- VMo4 (C2/m), (1 0 0)-oriented surface, 18.9 Å thin film: PET-OMat-S (machine-learned potential) surface energy 2.81 J/m²
- TiVW (P4/nmm): PBEsol volume 14.9 Å³ per atom
- CsFeGaF6 (P312), point defect Ga_{i}^0, pure-element reservoirs, 27-atom supercell: r2SCAN+rVV10 (remark: doubtful: it includes the strain energy of another functional's geometry) formation energy 3.16 eV
- PbBrI (P-62m): LDA (remark: doubtful: it includes the strain energy of another functional's geometry) formation energy -1.06 eV per atom